Computed values

We ran HSE06 on a pair made of a substitutional phosphorus impurity at the silicon site and a substitutional oxygen impurity at the nitrogen site in β-Si3N4 (charge -1, spin 1/2, on the N site with 3 Si at a mean 1.73 Å, about C1 symmetry, nucleus: Si with 4 N at 1.72 to 1.74 Å, 2.58 Å from the atom with the most spin) (remark: this charge is never the stable one) and found that its Voronoi atomic spin population ρ is 0.043 electrons, its spin-up minus spin-down s occupation in the atom's PAW sphere is 0.001 electrons, its atomic p spin population ρp (PAW sphere) is 0.004 electrons and its atomic d spin population ρd (PAW sphere) is 0.012 electrons.